crystal & symmetry & case & method & surface energy σ [J m-2] \\
\hline
YBi2O4Cl & P4/mmm & (001) surface & r2SCAN+D4 & 0.50 \\